[WC] Ta2Co3Cu [R-3m, No. 166]: computed bandgap energy = 0.00 eV
[PBEsol+D3(BJ)] BeHgGe2As4 [I-42m, No. 121]: computed bandgap energy = 0.00 eV